DFT results

| Formula | Symmetry | Case | Theory | Remark | Result |
|---|---|---|---|---|---|
| monoclinic SrSnO | P21/m | - | r2SCAN | - | density ρ 5.08 g cm⁻³; decomposition energy (negative if stable) 82 meV/atom; energy of cohesion 4.53 eV atom⁻¹; total density of states (TDOS) at EF 0.02 per eV per atom |
| MgTa2O6 | Pbcn | - | r2SCAN+rVV10 | - | formation energy per atom -3.18 eV atom⁻¹ |
| rhombohedral Zr3Mo2Co2Si2 | R-3m | - | r2SCAN | - | density ρ 7.07 g cm⁻³; decomposition energy (negative if stable) 260 meV/atom; energy of cohesion 5.57 eV atom⁻¹; total density of states (TDOS) at EF 0.37 per eV per atom |
| monoclinic Sc2SbTe5 | Pm | - | r2SCAN+rVV10 | - | formation energy per atom -0.92 eV atom⁻¹ |
| orthorhombic Ti2GeO3 | Cmc21 | - | r2SCAN+U | - | volume per atom 13.1 A^3/atom |
| monoclinic Sb2SiSe7 | P21 | - | r2SCAN+rVV10 | - | formation energy per atom -0.27 eV atom⁻¹ |
| triclinic MgSb2SiTe6 | P-1 | - | r2SCAN+rVV10 | - | magnetization M 0.00 μB/atom |
| trigonal Ni7Mn8O24 | P3 | - | HSE06 | - | volume per atom 9.2 A^3/atom |
| FeCrO3 | R3c | - | r2SCAN+U | - | magnetization M 0.00 μB/atom |
| rhombohedral CuFe(BO3)2 | R-3 | - | r2SCANh | - | calculated bandgap energy 1.72 eV |
| Mg4NiMn3O8 | C222 | - | r2SCAN+U | - | elastic modulus (E) 250 GPa |
| trigonal ZrNbFe3Ga | P-3m1 | - | r2SCAN | - | density ρ 8.03 g cm⁻³; decomposition energy (negative if stable) 26 meV/atom; energy of cohesion 5.08 eV atom⁻¹; total density of states (TDOS) at EF 0.58 per eV per atom |
| orthorhombic IrSF | Pnma | - | r2SCAN+rVV10 | - | volume per atom 15.1 A^3/atom |
| tetragonal BaYCu2O5 | P4/mmm | (102) surface | r2SCAN | - | work function φ 5.13 eV |
| CrVTe4 | Pnma | - | r2SCAN+rVV10 | - | density ρ 6.49 g cm⁻³; decomposition energy (negative if stable) 26 meV/atom; energy of cohesion 3.55 eV atom⁻¹ |
| LaPd2O4 | I41/a | - | r2SCAN | - | density ρ 7.61 g cm⁻³; decomposition energy (negative if stable) -33 meV/atom; energy of cohesion 5.11 eV atom⁻¹; total density of states (TDOS) at EF 0.54 per eV per atom |
| TaMo2O6 | Pna21 | - | r2SCAN+U | - | volume per atom 11.8 A^3/atom |
| tetragonal CrNb12O10 | P4/mmm | - | r2SCAN | - | bulk modulus B 233 GPa |
| trigonal Y2Mg2O5 | P-3m1 | - | r2SCAN | - | magnetization M 0.00 μB/atom |
| rhombohedral CeBi3Ir4O14 | R-3m | - | r2SCAN | - | magnetization M 0.00 μB/atom |
| rhombohedral Ni2AlZr2N5 | R3m | - | r2SCAN | the magnetic order is undecided | largest local moment 1.48 Bohr magnetons; saturation magnetization 0.40 T; absolute DOS spin polarization at EF 100 %; E(lowest non-FM order) − E(FM) 1 meV per magnetic atom |
| HgZnF4 | Cmc21 | - | GW (G₀W₀@HSE06) | - | calculated bandgap energy 5.56 eV |
| triclinic Ni2SnRuO6 | P-1 | - | r2SCAN+U+rVV10 | - | volume per atom 10.6 A^3/atom |
| tetragonal RbAgFeF6 | I-4m2 | couplings: orders-hse06, transition: Néel, kelvin: 300 | HSE06 fit to orders, Monte Carlo | classical, and 598 K with the quantum factor | antiferromagnetic ordering temperature T_N by HSE06 total-energy mapping 293 K |
| triclinic CuAl2Sn2P5 | P1 | - | r2SCAN+rVV10 | - | formation energy per atom -0.36 eV atom⁻¹ |
| triclinic Na15Sn4ReO18F2 | P-1 | - | r2SCAN+rVV10 | - | volume per atom 11.9 A^3/atom |
| monoclinic LiMoO3 | Cc | - | r2SCAN+U | the magnetic order is undecided | largest local moment 0.49 Bohr magnetons; saturation magnetization 0.00 T; E(lowest non-FM order) − E(FM) 0.0 meV per magnetic atom |
| MnRhIr | P4/mmm | - | r2SCAN | - | density ρ 14.17 g cm⁻³; decomposition energy (negative if stable) 21 meV/atom; energy of cohesion 5.56 eV atom⁻¹; total density of states (TDOS) at EF 0.91 per eV per atom |
| tetragonal TiSi2N4 | I-42d | - | r2SCAN | - | volume per atom 10.5 A^3/atom |
| rhombohedral InAlTeSe | R3m | - | G0W0 with spin-orbit coupling | - | calculated bandgap energy 1.04 eV |
| cubic BaMo2O4 | Fd-3m | - | r2SCAN+U | - | largest local moment 1.77 Bohr magnetons; saturation magnetization 0.00 T; E(lowest non-FM order) − E(FM) -17 meV per magnetic atom |
| Ga2RuO6 | P-31m | - | r2SCAN | - | largest local moment 1.13 Bohr magnetons; saturation magnetization 0.26 T; absolute DOS spin polarization at EF 100 %; E(lowest non-FM order) − E(FM) 13 meV per magnetic atom |